Calculations on the (H_{i}–Ga_{As}) defect complex in zinc-blende gallium(III) arsenide (F-43m, no. 216) (charge -1, Cs symmetry, atom: the defect's H, with 2 Ga as neighbours) with DFT-r2SCAN (remark: the cell may be too small) yield a Ga-H-Ga angle of 130 degrees.